r2SCAN+rVV10 run on 6-atom Cu cluster on H-passivated Si(111) with one H per surface Si atom, lowest-energy structure found, unreacted with the surface (remark: this method missed its lab check; an atom lies within the surface; includes the cost of raising sunken adatoms to the surface; a larger cell may hold a lower, longer shape; rests on an intact structure that is metastable against reacting with the surface) finished: binding energy per atom against isolated adatoms (positive if bound) = 0.52 eV, energy to detach one atom as an isolated adatom = 1.12 eV
HSE06+D3(BJ)//r2SCAN+rVV10 run on Mo_2 on α-cristobalite SiO₂(101) with 4.9 Cl/nm², lowest-energy structure found, unreacted with the surface (remark: the same calculation in r2SCAN+rVV10 missed its lab check; rests on an intact structure that is metastable against reacting with the surface) finished: binding energy per atom against isolated adatoms (positive if bound) = 1.10 eV, energy to detach one atom as an isolated adatom = 2.20 eV, binding energy per atom against free atoms (positive if bound) = 1.49 eV
GGA-PBEsol run on Mn_4 on clean TiN(100), lowest-energy structure found, unreacted with the surface (remark: the same calculation in r2SCAN+rVV10 missed its lab check; a cluster changed between flat and heaped in this method) finished: binding energy per atom against isolated adatoms (positive if bound) = 1.18 eV, energy to detach one atom as an isolated adatom = 2.42 eV, binding energy per atom against free atoms (positive if bound) = 3.03 eV, energy to split into adsorbed clusters of 2 and 2 atoms = 2.18 eV